First-principles data

With r2SCAN, we obtain for Mn2SiMoC4 [P3m1] a density of electronic states g(E) within roughly 0.2 eV on either side of the Fermi level of 0.319 states/eV per atom, a spin polarisation of the electronic states near the Fermi level of 30.75 % and a maximum site-projected spin moment of 2.813 μ_B.
Calculations on MnFe2ZnN [P4/mmm] with PBEsol (remark: without LO-TO splitting) yield a highest optical phonon frequency at Γ of 593 cm⁻¹.